crystal  symmetry  case  method  remark  result
Cu$_2$O(111) (clean surface)  -  surface O atom (bonded to H and 3 Cu; donating an H bond to O; 0.4 Å below the adsorbate-free surface's top heavy atom) beside reacted 2,2,6,6-tetramethyl-3,5-heptanedione (enol) (split into C11H19O2 (on Cu) and H (on O)), at a coverage of 0.81/nm²  r²SCAN+rVV10  another termination may be more stable; the surface is metastable, as it has a lower form; includes a rearrangement of the slab; other products may be lower  d_O-H 0.97 angstrom; O-Cu bond length (min) 1.84 angstrom; longest O-Cu bond distance 2.00 angstrom; d(H···O) of the donated H-bond 1.99 angstrom
O on C's site near the interface of SiO2 on the polar faces of 4H-SiC  -  6.2 Å into the 4H-SiC from interface 2, the C face, (000-1), of 4H-SiC against SiO2, at a site bonded to 4 Si  HSE06  one site in one model; this method missed its lab check; includes rebonding  optical transition level for charge +2 → +1 above E$_V$ of 4H-SiC 2.57 eV; E$_{relax}$ after vertical transition (+2 → +1) 0.48 eV; optical transition level for charge +1 → +2 above E$_V$ of 4H-SiC 1.36 eV; E$_{relax}$ after vertical transition (+1 → +2) 0.72 eV; ΔQ between the relaxed geometries of charge states +2 and +1 2.5 amu^½ Å
α-cristobalite SiO2(101) with 4.9 single silanols per nm²  -  P atom (in C2H6O3P; bonded to 3 O, and to O of the surface) of the adsorbed product of the step O-H* + PO(OMe)3 → O-PO(OMe)2* + MeOH, coverage 0.61 per nm²  PBEsol ΔSCF on r²SCAN+rVV10 geometries  its lab check passed, but had no case like this; the product may have lower forms  P 2p3/2 BE (vs. E$_{vac}$ of the adsorbate-free surface, one-point calibration to experiment) 139.92 eV
reaction Al(CH3)(Cp)* → Al(Cp)* + CH3* on Ni2Al3(10-11)  -  -  non-spin-polarized r²SCAN+rVV10//rev-vdW-DF2 in VASP  the same calculation in rev-vdW-DF2 missed its lab check; these minima needn't be the lowest  E$_{TS}$ − E$_{min}$, with min the local minimum just before the transition state 0.213 eV; reverse barrier height measured from the first local minimum past the saddle point 0.050 eV
hexagonal AlTi$_2$C  P6$_3$/mmc  Fe$_{\mathrm{i}}$ center  PBEsol on r²SCAN geometries  not checked against measurements  heat of solution of Fe from bulk iron 1.28 eV
cubic AlMo$_3$  Pm$\bar{3}$n  He$_{\mathrm{i}}$ center, He partial pressure 1 bar, compound phases not considered  r2SCAN  not checked against measurements  log₁₀ solubility of He (He/host atomic ratio) at 100 °C -75.5; log₁₀ solubility of He (He/host atomic ratio) at 400 °C -44.5; log₁₀ solubility of He (He/host atomic ratio) at 800 °C -30.1
Ti(NMe2)4 adsorbed on hydroxylated bixbyite In2O3(111), with 3.4 bridging OH per nm²  -  0.56 intact molecules per nm²  r²SCAN+rVV10  a bond of the surface opens  net charge of the adsorbed species by Bader partitioning 0.13 e; adsorbate-induced shift of the vacuum level -0.44 eV
C substituting for Si at the coincidence interface of C54 TiSi2(001) with Ta-terminated WC-type TaN(0001)  -  most stable site, one solute atom per 1.38 nm², matched at 7:19 surface cells, rotated by 4.2°, TaN strained by -1.2% and -1.8%, with a the shortest axis and c the longest  r2SCAN  an idealized interface, with no sites tried inside the TaN; the host has moments that may be an artifact  nearest Si neighbor distance of the C solute 2.04 angstrom; nearest Ti neighbor distance of the C solute 2.25 angstrom; nearest Ta neighbor distance of the C solute 2.42 angstrom; net Bader charge of the C solute -2.10 e; V$_{Voronoi}$ of the C solute 11.1 Å3
reaction AlI3* → AlI2* + I* on Al-terminated γ-TiAl(110) precovered with 17.5 F per nm²  -  A = 1.37 nm²  RPBE//rev-vdW-DF2  the surface itself rearranges; the layer rearranges into a higher form than its reference, and a lower one may exist; it may split as it lands; the layer has a lower arrangement that the search missed; the layer rearranges into a lower form than its reference; the search may have missed a lower arrangement of the layer; may include a further rebuilding of the surface; the path may rise further; only an estimate, as no saddle converged  energy barrier for the surface reaction from the adsorbed initial state 0.64 eV
amorphous InGaZnO4 with 6.9 OH per nm²  -  band of the O-H stretch of weakly hydrogen-bonded OH bonded to Ga (one mode per cell) at the reacting site before the step O-H* + MoO2Cl2 → O-MoO2Cl* + HCl, 1.2 nm² cell  rev-vdW-DF2  such values missed their lab check in r2SCAN+rVV10; one small patch, and a learned potential made the glass  harm. freq. 3661 1/cm
otherwise Cl-terminated Si(001)-(2×1)  -  reaction C2H2(g) → C2H2* (addition to dangling bonds; one C atom bonds to each site) at the two atoms of one dimer (bare Si and bare Si), simulation cell of area 2.36 nm²  r²SCAN+rVV10  not checked against measurements  adsorption energy E$_{ads}$ of the reactant (negative = exothermic) -0.82 eV; reaction energy relative to the separated reactants -3.30 eV
a-Ga$_2$O$_3$  -  Ga atom (bonded to 4 O; 3.85 Å from the defect) at an O vacancy (charge +2; the missing O was bonded to 3 Ga; nearest metals Ga at 2.1 Å, Ga at 2.2 Å, Ga at 3.0 Å, Ga at 3.1 Å and Ga at 3.3 Å)  r2SCAN  such values missed their lab check; a learned potential made the glass  C_Q(⁷¹Ga) -21.3 MHz; quadrupolar asymmetry parameter η$_Q$ 0.23
OSG network (SiCOH) of composition Si$_{32}$C$_{16}$O$_{48}$H$_{32}$ whose bridging units are 25% CH$_2$  -  reaction Si-C + H2S → Si-SH + H-C of one molecule with one Si-C bond, scission of a representative 1.85 Å bond, with 2 O and 2 C around the attacked silicon and 2 H and 2 Si around the leaving carbon, whose other bonds lie 110°, 110° and 111° from it  rev-vdW-DF2 on r²SCAN+rVV10 geometries  the same calculation in r2SCAN+rVV10 missed its lab check on reaction energies; the glass is a bond-switching model  reaction energy ΔE referenced to the isolated molecule and the bare glass, negative if favorable 0.57 eV
hafnon (hafnium(IV) silicate)  -  N$_{\mathrm{O}}$ center, M$_{tot}$ = 1 μ_B at q = +2, M$_{tot}$ = 0 μ_B at q = +1, metastable state at q = +1  HSE06 + one-dimensional multiphonon theory  one charge is never the lowest (negative U); the same atoms are lower as another defect; such values missed their lab check badly, and real capture can be far faster  hole capture cross section by direct multiphonon emission at room temperature for the defect in charge state +1 1.3e-18 cm²; hole capture cross section by direct multiphonon emission at 150 K for the defect in charge state +1 9.5e-20 cm²; hole capture cross section by direct multiphonon emission at 450 K for the defect in charge state +1 4.3e-18 cm²; nonradiative hole capture coefficient at room temperature, direct multiphonon emission, for a centre initially in charge state +1 8.2e-12 cm³/s; thermal activation energy of σ$_p$ near 300 K, hole capture by the defect in charge state +1 0.08 eV
wurtzite gallium mononitride  -  (Fe$_{\mathrm{Ga}}$ + In$_{\mathrm{Ga}}$) complex, charge 0, spin 5/2, about Cs symmetry, nucleus: Ga with 4 N at 1.94 to 1.96 Å, 3.19 Å from the atom with the most spin, mean of 2 alike  DD-PBE0 on HSE06 geometries  -  local spin population from Voronoi analysis 0.010 electrons
near-interfacial oxygen vacancy in the GeO$_2$/Ge(110) system  -  5.2 Å deep in the a-GeO$_2$ layer measured from interface 1, bonded to 2 Ge  HISS  one site in one model; the same calculation in HSE06 missed its lab check  effective correlation energy U (negative for negative-U behavior), charge state +1 -1.32 eV
cubic boron nitride  F$\bar{4}$3m  (Si$_{\mathrm{B}}$ + Vac$_{\mathrm{B}}$) complex, charge state -2, Cs symmetry  HSE06 at r²SCAN's lattice  -  shortest Si–N bond length at the defect 1.602 angstrom
As_Ga near the interface of pseudomorphic In$_{0.5}$Ga$_{0.5}$As on InP(001)  -  5.2 Å into the In0.5Ga0.5As from interface 1, at a site bonded to 4 As, Fermi level at the VBM of In0.5Ga0.5As, against grey As and α-Ga  HISS  one site in one model; a hybrid's energy for a metal is a doubtful reference; not checked against measurements  defect formation energy in charge state +2 1.50 eV; defect formation energy in charge state +1 1.84 eV; defect formation energy in charge state 0 2.49 eV
hydroxylated monoclinic HfO2(001), with 7.6 bridging OH per nm²  -  band of the antisymmetric Hf-O stretch of OH bonded to three Hf (mixed with the antisymmetric Hf-O stretch of OH bonded to two Hf; one mode per cell) at the reacting site after the step O-H* + HfCl4 → O-HfCl3* + HCl, 1.1 nm² cell  PBEsol  not checked against measurements; the product may have lower forms; less sure, as it couples to atoms that were held  I$_{IR}$ per cell (E ⊥ surface) 14 km/mol
cubic cobalt disilicide  Fm$\bar{3}$m  one extra Ir atom, in a Co site, the original Co pushed off it  RPBE  not checked against measurements  formation energy above that of the most favorable Ir site, at the Co-rich extreme where the formation energy of a native defect falls to zero 0.07 eV; formation energy above that of the most favorable Ir site, at the Si-rich extreme where the formation energy of a native defect falls to zero 0.97 eV; ΔE$_f$ relative to the most stable Ir site (midpoint chemical potentials) 0.52 eV
Rh at the coincidence boundary between Cu (111) and Ru (0001)  -  most compressed Cu site substituted, 0.72 nm² of interface per solute atom, supercell of 13:12 surface unit cells, rotated 16.1°, strain on Ru -2.7% and -2.7%  r2SCAN  not checked against measurements; an idealized interface, with no sites tried inside the Ru  segregation energy relative to a substitutional site in bulk Cu (negative = favorable segregation) 0.12 eV
silicon dangling bond with two O back-bonds and one Si back-bond near the SiO$_2$/Si(111) interface  -  1.4 Å into the amorphous SiO2 from interface 1, total charge 0, reaction: Si-H + HF → Si-F + H2  r2SCAN  one path at one site in one model; the products have a lower arrangement; not checked against measurements  relative energy of the final state (zero = neutral passivated site alone + HF gas) -1.11 eV
V_O near the a-SiO$_2$/1L-MoS$_2$ interface  -  3.5 Å deep in the a-SiO$_2$ layer measured from interface 2, bonded to 2 Si  r²SCAN+rVV10  one site in one model; shallow levels aren't counted; includes a wider rearrangement of the stack  most stable charge state for E$_F$ at the valence band maximum of monolayer MoS$_2$ 2 e; charge state with the lowest formation energy for E$_F$ at the CBM of ML MoS$_2$ 0.00 e
amorphous Ga-Zn oxide (Ga:Zn = 1:2)  -  O atom (neighbours Ga at 1.82 Å (which has 4 O), Zn at 1.95 Å (4 O), Zn at 1.96 Å (4 O)), defect-free, quenched sample 5, 1 eV broadening, energy scale calibrated to ZnO's measured peak  LAK with a full core hole on r²SCAN geometries  not checked against measurements; a learned potential made the glass  O K-edge XAS peak cross-section (1st of 2 peaks) 1.18 Mb; O K-edge XAS intensity at the top of peak 2 of 2 (as a cross section) 0.48 Mb